diffusion of the pair of substitutional Al and a vacancy on Ti sites along the (131) twin boundary in C54 TiSi2, with a the shortest axis and c the longest; r²SCAN (remark: not checked against measurements); defect segregation energy, E_seg, from the TiSi2 bulk to the boundary (negative for attraction): -1.68 eV
diffusion of the interstitial N along the coincidence interface of C54 TiSi2(001) with Ru(0001), matched at 1:3 surface cells, rotated by 29.9°, Ru strained by 2% and 1.4%, with a the shortest axis and c the longest; r²SCAN (remark: this method missed its lab check; an idealized interface); defect segregation energy, E_seg, from the TiSi2 bulk to the boundary (negative for attraction): -0.34 eV